Formula & Space group & System & Functional & Remark & Result \\
\hline
amorphous Al2O3 with 7.2 OH/nm² & - & tricarbonyl(cycloheptatriene)molybdenum adsorbed on a full inhibitor layer of butylphosphonic acid (bound by BuPO3H2 + OH* → PC4H10O3* + H2O; 5.4 per nm²), 1.11 nm² cell & r2SCAN+rVV10 & not checked against measurements; one patch of a glass that a learned potential made; the reference layer relaxed to a lower form; the slab has a lower form & molecular adsorption energy, E(surface + molecule) − E(surface) − E(molecule) -0.77 eV \\
zero-bias MIM junction of FE Hf0.5Zr0.5O2(111) (Pca2_1) with Ru(0001) on both sides & - & 6 cation planes thick, ordered alloy, hcp Ru strained to fit the film, abrupt single-domain model, polarization counted from cubic fluorite, with 1/2 O removed and 1/2 F added for each outermost cation at its top interface, polarized toward the top interface, at the interface that the polarization points toward & r2SCAN+rVV10 & not checked against measurements & surface density of contacts between the film's Zr and the electrode's Ru 17.7 per nm²; minimum Zr(film)–Ru(electrode) interatomic distance d_min 2.92 Å; average Zr(film)–Ru(electrode) bond length 3.33 Å \\
amorphous In-Ga-Zn oxide (In:Ga:Zn = 1:3:2) & - & O atom (bonded to 1 Ga and 2 Zn; 3.82 Å from the defect) at an O vacancy holding one H (charge +1; as H on metal; the missing O was bonded to 1 In, 1 Ga and 2 Zn; nearest metals Ga at 1.7 Å, Zn at 2.1 Å, Zn at 2.3 Å, In at 2.8 Å and Ga at 3.5 Å) & LAK on r2SCAN geometries & such values missed their lab check; a learned potential made the glass & electric quadrupole coupling constant C_Q of the O-17 nucleus 4.61 MHz \\
rhenium–platinum neutral-atom pair in isolation & - & lowest electronic state found, relative to the separate atoms & scalar-relativistic PBE0 & not checked against measurements; lacks spin-orbit coupling, which matters here & V(r = 1.1 Å) 185.2 eV; V(r = 1.2 Å) 113.3 eV; V(r = 1.3 Å) 69.03 eV; V(r = 1.4 Å) 41.45 eV; V(r = 1.5 Å) 24.29 eV; V(r = 1.6 Å) 13.67 eV \\
tetragonal ZrO2:Ce (P42/nmc, Ce at 18.8% of cations) & - & stress-free, one quasi-random Zr26Ce6O64 cell & DFT-LDA & the same calculation in r2SCAN+rVV10 missed its lab check & average clamped static dielectric constant 37.0; minimum principal value of the static relative permittivity tensor at fixed strain 25.8; intermediate principal static dielectric constant at constant strain 41.2; largest eigenvalue of the static dielectric tensor at fixed strain 43.9 \\
a-Ga-Zn-O (cation ratio Ga:Zn = 1:2) & - & O atom (neighbours Ga at 1.86 Å (which has 4 O), Zn at 1.91 Å (4 O), Zn at 1.93 Å (4 O); 2.41 Å from the defect) at interstitial H (charge -1; as H on metal; nearest metals Zn at 1.6 Å, Zn at 1.6 Å, Zn at 2.6 Å, Zn at 2.8 Å and Zn at 3.5 Å) & r2SCAN meta-GGA & such values missed their lab check; a learned potential made the glass; usually not the lowest form at this charge; includes a lasting rearrangement of the glass & electric quadrupole coupling constant C_Q of the O-17 nucleus 6.10 MHz; electric field gradient asymmetry parameter 0.34 \\
neon–bromine neutral-atom pair in isolation & - & lowest electronic state found, classical scattering by the repulsive part of the potential, by centre-of-mass energy & scalar-relativistic ωB97M-V & not checked against measurements & transport cross section at 100 eV 2.85 Å²; transport cross section at 300 eV 1.70 Å²; transport cross section at 1000 eV 0.829 Å²; transport cross section at 3000 eV 0.374 Å² \\
disilicon dinitride oxide (Si2N2O) & Cmc21 & substitutional carbon impurity at the nitrogen site complexed with a nitrogen vacancy defect, charge -1, spin 1/2, about C1 symmetry, nucleus: O with 2 Si at 1.62 to 1.64 Å, 1.64 Å from the atom with the most spin & DD-PBE0 on HSE06 geometries & - & isotropic part of the ¹⁷O hyperfine tensor -32.6 MHz; anisotropic ¹⁷O hyperfine coupling constant b (A∥ = a + 2b) -6.65 MHz; C_Q(¹⁷O) -5.35 MHz; Voronoi atomic spin population ρ 0.041 electrons \\
amorphous InGaZnO_x (In/Ga/Zn molar ratio 2/1/2) & - & O atom (bonded to 2 In and 1 Ga; to 2 In, 1 Ga and 1 Zn without the defect; 2.23 Å from the defect) at an O vacancy holding two H (charge 0; as two H on metals; the missing O was bonded to 2 In, 1 Ga and 1 Zn; nearest metals Zn at 1.9 Å, In at 2.2 Å, Ga at 2.3 Å, In at 2.6 Å and Zn at 3.1 Å) & r2SCAN meta-GGA & such values missed their lab check; a learned potential made the glass; includes a lasting rearrangement of the glass & electric quadrupole coupling constant C_Q of the O-17 nucleus 5.01 MHz; electric field gradient asymmetry parameter 0.21 \\
cyclic CH2CH2CH2CH2CH2 adsorbed on the Ir(211) surface & - & - & r2SCAN+rVV10//rev-vdW-DF2 & the same calculation in rev-vdW-DF2 missed its lab check on binding energies & ΔG_ads (harmonic approximation, 200 °C, 10 Pa) 0.19 eV; ΔG_ads (harmonic approximation, 300 °C, 10 Pa) 0.43 eV; ΔG_ads (harmonic approximation, 400 °C, 10 Pa) 0.67 eV \\
wurtzite-structure Zn0.67Mg0.33O with 8.33% cation-site occupancy by lanthanum and 4.17% charge-compensating metal-site vacancies & - & stress-free, one quasi-random Zn26Mg16La4O48 cell, single domain & r2SCAN meta-GGA & not checked against measurements & stiffness coefficient C11 161 GPa; stiffness coefficient C12 92 GPa; stiffness coefficient C13 83 GPa; stiffness coefficient C33 152 GPa; stiffness coefficient C44 35 GPa \\
aqueous equilibrium [SiO2(C2H3O2)(OH)]²⁻ + C2H4O2 + H2O ⇌ [Si(C2H3O2)2(OH)4]²⁻ & - & ligand, in any protonation state: acetate & ωB97M-V/SMD//B3LYP-D4 with no outer waters & not checked against measurements, and ωB97M-V/SMD's mean absolute error on binding constants is 8.1 log units & log K_eq at 25 °C 4.3; standard Gibbs free energy change for the reaction at 25 °C -24.3 kJ/mol \\
amorphous InGaZnO_x (In/Ga/Zn molar ratio 1/1/2) & - & In atom (bonded to 5 O; 3.10 Å from the defect) at interstitial H (charge -1; as a hydroxyl; nearest metals Ga at 2.3 Å, Zn at 2.4 Å, Zn at 2.5 Å, Zn at 2.5 Å and In at 3.1 Å) & HSE06 on r2SCAN geometries & such values missed their lab check, which had only other elements; a learned potential made the glass; it may ionize in a larger cell; metals trap two of the electrons, and in HSE06 such forms are almost never as stable as charge +1 & ¹¹⁵In NQCC (C_Q) -293 MHz \\
first intermediate in the aqueous cleavage of the Hf-O bond of Hf(OH)3-OHf(OH)3 (a cluster model of HfO2) by oxalic acid & - & 3 further explicit waters, etchant at 1 mol/L, a path on which the metal first binds the new group; at this point: with the bond whole and a new group other than water on the metal & ωB97M-V/SMD//B3LYP-D4 & - & Hf–O(leaving group) Wiberg bond index 0.45; partial charge on the central Hf from IAO population analysis 1.75 e; IAO-derived partial atomic charge on the O being displaced -0.81 e \\
Co at the coincidence boundary between Cu (001) and TiN (001) & - & one solute atom per 0.83 nm², matched at 13:9 surface cells, rotated by 33.7°, TiN strained by 1.5% and 1.5% & RPBE & the same calculation in r2SCAN missed its lab check; an idealized interface, with no sites tried inside the TiN & Rice-Wang ΔW_sep per solute, solute retained on the cleaved TiN surface (< 0 embrittling) 2.37 eV \\
bare diamond(100), with symmetric dimers (2×1) & - & - & HSE06 ΔSCF on r2SCAN+rVV10 geometries & - & C 1s core-level binding energy of an interior atom about 3 Å below the surface (relative to vacuum, calibrated against one experimental peak) 291.00 eV \\
amorphous-phase InGaZnO4 & - & Ga atom (bonded to 5 O at 1.84 to 2.16 Å), defect-free, quenched sample 6 & HSE06 on r2SCAN geometries & such values missed their lab check; a learned potential made the glass & gallium-71 quadrupolar coupling C_Q -24.0 MHz \\
wurtzite GaN & P63mc & Mg on Ga's site, in its lowest form at each charge & HSE06 hybrid DFT & unreliable, as a carrier is only weakly bound; not checked against measurements & slope of the defect formation energy versus biaxial strain in the (001) plane (tensile positive) for charge state 0 -38 meV/%; dE_f/dε for uniaxial stress ∥ [100] (ε > 0 in tension, q = 0, min. over orientations) -46 meV/%; strain derivative of the defect formation energy for uniaxial stress along [100] (tensile strain positive), charge state 0, maximum over defect orientations 14 meV/% \\
bare TiN(100) & - & reaction BuCCH → C6H9* + H* (by C-H scission, on the surface's metal atoms; BuCCH = 1-hexyne), 1.16 nm² cell & optB88-vdW//r2SCAN+rVV10 & not checked against measurements & reaction energy from the separated reactants to the adsorbed products, with the surface annealed -0.50 eV \\
4H-SiC & P63mc & O on C's site, on the quasi-cubic site of C, net spin 1 μB at charge +1 and 0 μB at charge 0, in a metastable form at charge +1 & r2SCAN meta-GGA & such values missed their lab check & ΔE_rel at q = +1, initial geometry q = 0 1.38 eV; Huang–Rhys factor S for relaxation in charge state +1 from the geometry of charge state 0 36; effective vibrational energy ħΩ of the charge +1 state along the +1/0 configuration coordinate 36 meV; ΔE_rel at q = 0, initial geometry q = +1 0.38 eV; Huang–Rhys factor S for relaxation in charge state 0 from the geometry of charge state +1 9.5; effective vibrational energy ħΩ of the charge 0 state along the +1/0 configuration coordinate 33 meV \\
a-ZrO2/a-Al2O3 stack & - & O atom (bonded to 3 Al at 1.73 to 2.00 Å; 4.0 Å from the defect's centre; 2.6 Å into the amorphous Al2O3 from the interface) at interstitial H (charge -1; 0.3 Å into the amorphous ZrO2 from the interface) in a stack & PBEsol ΔSCF on HSE06 geometries & atoms' shifts narrowly missed their lab check; one small model of the interface & ΔE_B(O 1s) relative to the same atom in the defect-free system -0.20 eV; initial-state contribution to the O 1s core-level shift relative to the same atom without the defect -0.19 eV; O 1s chemical shift due to final-state effects, relative to the same atom in the defect-free system -0.01 eV \\
bare Ru(0001) & - & reaction RuCpEt(CO)2 → Ru(C5H5)Et(CO)* + CO* (RuCpEt(CO)2 = dicarbonyl(cyclopentadienyl)(ethyl)ruthenium) at a full inhibitor layer of acetic acid (bound by AcOH → C2H3O2* + ½ H2; 7.6 per nm²), 1.57 nm² cell, gas at 10 Pa & transition-state theory on rev-vdW-DF2//r2SCAN+rVV10 & not checked against measurements; a surface atom is drawn up, over an unknown barrier; from a constrained structure, not a true saddle; the top may be a constrained point on the way into the layer; with estimated vibrations & log10(k/s⁻¹) from the adsorbed state at 250 °C -37.2 \\
monoclinic HfO2(-111) bearing 2.3 terminal and 2.3 bridging OH groups per nm², after uptake of 3.1 HCl per nm² & - & removal of one surface atom as HfCl4(g), 1.31 nm² cell & r2SCAN+rVV10 & not checked against measurements; a rebuilt layer, which a real surface needn't reach; an upper bound & lowest-energy removal cost among the sites examined, any ligands taken off the surface 9.19 eV \\
phosphorus–platinum neutral-atom pair in isolation & - & lowest electronic state found, classical scattering by the repulsive part of the potential, by centre-of-mass energy & scalar-relativistic Hartree-Fock & not checked against measurements & transport cross section at 100 eV 3.98 Å²; transport cross section at 300 eV 2.54 Å²; transport cross section at 1000 eV 1.35 Å²; transport cross section at 3000 eV 0.689 Å² \\
the gas-phase reaction ZnBr2 → ZnBr + Br & - & - & a collision-limit estimate on CCSD(T)//PBE0-D3(BJ) & not checked against measurements & upper limit of log10 k∞ (k∞ in s⁻¹) at 200 °C -25.1; upper limit of log10 k∞ (k∞ in s⁻¹) at 300 °C -17.8; upper limit of log10 k∞ (k∞ in s⁻¹) at 400 °C -12.6 \\
zinc-blende aluminum phosphide & - & interstitial molybdenum atom & DD-RSH-CAM & a lower state may be missing; this method missed its lab check & minimum stable charge state 0.00 e \\
H-terminated Si(100)-(2×1), one H per surface dimer atom & - & reaction Si-H* + TiI4 → Si-I* + TiHI3, 1.18 nm² cell, gas at 10 Pa & transition-state theory on r2SCAN+rVV10 & not checked against measurements & Arrhenius-form activation energy for release of the gaseous product from the surface at 250 °C 0.59 eV; log10 of the product desorption prefactor in s⁻¹ (250 °C) 18.5; log10 of the desorption rate constant of the gaseous product in s⁻¹ at 250 °C 12.8 \\
Pt & Fm-3m & free-standing 0.45 nm thick (111) film, 2 atomic layers & DFT (PBEsol) & this method missed its lab check on elements' work functions & WF 5.75 eV \\
Pca2₁ ZrO2 with 6.25% Gd on cation sites, compensated by vacancies on 1.56% of O sites & - & (001) film at +1% biaxial strain, one quasi-random Zr30Gd2O63 cell, lowest unconstrained path found for polarization reversal in 32 formula units & DFT (PBEsol) & not checked against measurements & ΔE_sw (switching barrier) 19.0 meV per formula unit \\
reaction CH3C(O)OOH + GeH(OH)(GeH3)2 → CH3COOH + Ge(OH)2(GeH3)2 in aqueous solution & - & undissociated molecules at 1 mol/L in pure water, no explicit solvent & ωB97M-V/SMD//B3LYP-D4 & checked against only a few measurements & Δ_rG(25 °C) -379.5 kJ/mol; electronic reaction energy ΔE -387.5 kJ/mol \\
amorphous AlN & - & reaction Al-N + H2O → Al-OH + H-N of one molecule with one Al-N bond, lowest found in a search over such bonds & rev-vdW-DF2 on r2SCAN+rVV10 geometries & the same calculation in r2SCAN+rVV10 missed its lab check on reaction energies; a learned potential made the glass; the search is unsure in glasses with a metal; the attacked bond doesn't fully break & product-state energy with the free molecule plus empty glass as the zero of energy (negative = more stable) -1.83 eV \\
Co self-adatom on Co(0001) with 25 at.% In in the outermost layer & - & - & RPBE & the adatom is metastable, as it's lower once it enters or rearranges the surface; the added element's arrangement is assumed & adatom–surface-atom exchange energy -0.864 eV \\